dried amorphous SiO2, with strained, exposed Si and 1.4 free OH per nm², C atom (in C2H4; bonded to 2 H and C, and to Si of the surface) of reacted C2H4 (inserted into a surface Si-O bond), coverage 0.69 per nm² by r2SCAN ΔSCF on r2SCAN+rVV10 geometries (remark: its lab check passed, but had no case like this; one small patch, and a learned potential made the glass; the surface is metastable, as it has a lower form; other products may be lower) => core-level C 1s binding energy (from the vacuum level of the adsorbate-free surface, calibrated to one measured line) 290.39 eV